Simulation summary

We ran r²SCAN+rVV10 on P4/mmm MnIr(110) on F-43m BeTe(110) (remark: this method failed a lab check: work of separation) and found that its ideal work of separation (W_sep) is 2.16 J/m^2.